Q: What does DFT-HSE06 give for HfRh2Zn (I4/mmm) (on the lattice of TaRh2Zn)?
A: The density of states within about 0.2 eV of the Fermi level is 0.317 states/eV per atom and the mean Fermi velocity is 7.738 10⁵ m/s.

Q: What does TPSS give for SrMg$_{3}$Cd$_{2}$ (No. 191)?
A: The density of states within about 0.2 eV of the Fermi level is 0.534 states/eV per atom.

Task: estimate the DFT-PBEsol result for Ir5RhSi4 (C2/m).
Answer: density of states within about 0.2 eV of the Fermi level 0.223 states/eV per atom

Q: What does r²SCAN+SOC give for Pd$_{2}$CuSn$_{4}$ (No. 166) (at 3 GPa)?
A: The density of states within about 0.2 eV of the Fermi level is 0.334 states/eV per atom.

Q: What does r²SCAN+D3(BJ)-ATM give for Mg$_{3}$TiAg$_{4}$ (No. 123) (on the lattice of Mg3ScAg4)?
A: The density of states within about 0.2 eV of the Fermi level is 0.581 states/eV per atom.

Task: estimate the DFT-HSE06 result for YAgSi (No. 187).
Answer: density of states within about 0.2 eV of the Fermi level 0.402 states/eV per atom and mean Fermi velocity 6.399 10⁵ m/s

Q: What does GAM give for Pd$_{3}$Ge$_{2}$ (No. 164)?
A: The density of states within about 0.2 eV of the Fermi level is 0.649 states/eV per atom.

Q: What does rev-vdW-DF2 give for ReMoS$_{3}$Te (No. 156)?
A: The density of states within about 0.2 eV of the Fermi level is 0.365 states/eV per atom.